Simulation summary

Bi(C$_{2}$O$_{4}$)F (C2/m, No. 12); r²SCAN; volume: 13.7 Å³/atom
Li2SO4·H2O (P1); r²SCAN; energy of formation: -1.73 eV/atom; vs observed: Li2SO4(H2O) (P21): formation enthalpy -414.8 kcal/mol, or -1.799 eV/atom (298 K)
In2ZrBr6 (R-3); r2SCAN+rVV10 with independent particles and HSE06's gap, where absorption reaches 1 per μm (remark: by direct transitions alone, 0.18 eV above the indirect gap); photon energy at which absorption reaches 1 per μm: 3.02 eV
YZrCN (P4/mmm, No. 123); r²SCAN; net moment: 0.00 μB/atom
Ca$_{3}$AsCl$_{3}$ (I4$_{1}$32, No. 214); r²SCAN; energy of formation: -2.30 eV/atom
IrI2F2 (Cmmm); optB86b-vdW; volume: 20.3 Å³/atom
GePBr$_{7}$ (R3m, No. 160); r2SCAN+rVV10; density: 3.30 g/cm³; energy above competing phases: 49 meV/atom; cohesive energy: 2.50 eV/atom
TlInCl2 (C2/m); vdW-DF-cx; volume: 28.8 Å³/atom
La$_{2}$GeI$_{2}$ (P$\bar{3}$m1, No. 164), temperature: 300; Boltzmann equation in PET-MAD, on a structure that the potential relaxed and DFT didn't; mean lattice thermal conductivity at 300 K by the Boltzmann equation in a learned potential: 3.04 W/(m K); lattice thermal conductivity in its best direction at 300 K by the Boltzmann equation in a learned potential: 4.45 W/(m K); lattice thermal conductivity in its worst direction at 300 K by the Boltzmann equation in a learned potential: 0.22 W/(m K); ratio of the best direction's lattice thermal conductivity to the worst's at 300 K by the Boltzmann equation in a learned potential: 19.90; mean lattice thermal conductivity with one isotope of each element at 300 K by the Boltzmann equation in a learned potential: 3.05 W/(m K); mean width of the phonons, as a share of their frequency, at 300 K by the Boltzmann equation in a learned potential: 1.3 %
ZnGa$_{3}$TiN$_{5}$ (C222$_{1}$, No. 20); DD-r2SCANH with spin-orbit coupling; excess of the least direct gap over the band gap by DD-r2SCANH: 0.08 eV
SrCuSi (P$\bar{6}$m2, No. 187); r2SCAN, for the best-conducting or the mean polarisation; photon energy at which transitions between bands give an ε2 of 1 for the best-conducting or the mean polarisation: 0.43 eV
NdTiO$_{2}$N (P2$_{1}$2$_{1}$2$_{1}$, No. 19); r²SCAN (remark: without LO-TO splitting); top optical phonon: 866 cm-1